Computed values

With r2SCAN on r2SCAN+rVV10 geometries, we obtain for the adsorbed product of the step O-H* + BCl3 → O-BCl2* + HCl on hydroxylated monoclinic ZrO2(-111) surface (4.5 bridging OH/nm²) (adsorbed at an areal density of 0.75/nm²) (remark: the product may have lower forms) a ΔVL on adsorption with respect to the adsorbate-free substrate of 0.67 eV.
With r2SCAN on r2SCAN+rVV10 geometries, we obtain for intact adsorbed trisilylamine on bare β-Si3N4(0001) (coverage 0.67 per nm²) (remark: the surface is metastable, as it has a lower form; at best metastable, as a reacted form is lower) a ΔVL on adsorption with respect to the adsorbate-free substrate of -0.99 eV.